First-principles data

F/NH-terminated β-Si3N4(0001) surface (6.0 F and 6.0 NH per nm²) after replacement of 0.7 N atoms per nm² with 3 F each, periodic surface cell, 1.50 nm² in area; r²SCAN+rVV10 (remark: a rebuilt layer, which a real surface needn't reach; from a provisional projection); initial mean ICOHP of intact Si–N backbonds, surface Si later bonded to 1 added F: -8.06 eV; back-bond strength as mean ICOHP after modification, intact Si–N bonds of surface Si bonded to 1 added F: -8.37 eV
clean AlN(10-10) surface after uptake of 4.3 Cl atoms/nm², periodic surface cell, 0.93 nm² in area; r²SCAN+rVV10 (remark: a rebuilt layer, which a real surface needn't reach; from a provisional projection); initial mean ICOHP of intact Al–N backbonds, surface Al later bonded to 1 added Cl: -6.03 eV; back-bond strength as mean ICOHP after modification, intact Al–N bonds of surface Al bonded to 1 added Cl: -5.59 eV